DFT results

At the r²SCAN + one-dimensional multiphonon theory with HSE06 coupling level, a substitutional Co impurity at the Hf site in ordered Hf0.5Zr0.5O2 (No. 7) (net spin 2 μB at charge +1 and 3 μB at charge 0, in a metastable form at charge 0) (remark: the same atoms are lower as another defect; a lower electronic state was found; the host also self-traps holes; from an extrapolated curve; such values missed their lab check badly, and real capture can be far faster) shows a direct multiphonon-emission cross section for valence-band hole capture at 300 K, q = 0 of 1.1e-15 cm².